DFT results

[harmonic transition-state theory on optB88-vdW//rev-vdW-DF2] the reaction HCO* → CO* + H* on Si-terminated Mo5Si3(110) (remark: the same calculation in rev-vdW-DF2 missed its lab check on barriers): log10(kf/s⁻¹) at 200 °C = 5.7, log10(kf/s⁻¹) at 300 °C = 7.1, log10(kf/s⁻¹) at 400 °C = 8.0, log10 of the reverse rate constant in s⁻¹ at 300 °C, per site at unit coverages = -0.3